Computed values

HSE06 gives TiTa2V3N6 in P3m1 (on the lattice of TiTa2Nb3N6) a magnetic moment of 0.09 μ_B/atom.